Simulation summary

* Na3NpF8 (space group I4/mmm, #139): DFT (r2SCAN) D_calc 4.86 g/cc, ΔE vs. competing phases -46 meV per atom, atomization energy per atom 4.57 eV/atom
* KLiV2O6 (space group C2/c, #15): DFT (r2SCAN) D_calc 2.93 g/cc, ΔE vs. competing phases 9 meV per atom, atomization energy per atom 5.42 eV/atom
* Na2CuF4 (space group P21/c, #14): DFT (r2SCAN) D_calc 3.66 g/cc, ΔE vs. competing phases -16 meV per atom, atomization energy per atom 3.88 eV/atom
* Ag2RuOsO6 (space group Imma, #74): DFT (r2SCAN) D_calc 7.70 g/cc, atomization energy per atom 4.51 eV/atom, total density of states (TDOS) at EF 0.211 per eV per atom
* Mo3SeCl7 (space group P3m1, #156): rev-vdW-DF2 D_calc 4.19 g/cc, ΔE vs. competing phases -13 meV per atom
* Nb2SnB2 (space group P-6m2, #187): DFT-PBE D_calc 7.90 g/cc, ΔE vs. competing phases 96 meV per atom, atomization energy per atom 6.47 eV/atom, total density of states (TDOS) at EF 0.46 per eV per atom
* CoOsO2Cl4 (space group C2/m, #12): DFT (r2SCAN) D_calc 3.51 g/cc, ΔE vs. competing phases 131 meV per atom, atomization energy per atom 3.75 eV/atom
* Tl2PbMo3Se4 (space group P21/m, #11): DFT (r2SCAN) D_calc 7.63 g/cc, ΔE vs. competing phases 85 meV per atom, atomization energy per atom 3.86 eV/atom, total density of states (TDOS) at EF 0.15 per eV per atom
* TlTaS3 (space group Cmc21, #36): DFT (r2SCAN) D_calc 5.77 g/cc, atomization energy per atom 4.70 eV/atom
* La2Pd2Pb (space group P4/mbm, #127): DFT-PBE D_calc 9.02 g/cc, ΔE vs. competing phases -51 meV per atom, atomization energy per atom 4.60 eV/atom, total density of states (TDOS) at EF 0.59 per eV per atom
* ScTiO3 (space group Cc, #9): r²SCAN+U D_calc 4.16 g/cc, ΔE vs. competing phases 23 meV per atom
* Tl2Cu2SnSe4 (space group Ibam, #72): r²SCAN+rVV10 D_calc 7.22 g/cc, ΔE vs. competing phases 32 meV per atom, atomization energy per atom 3.39 eV/atom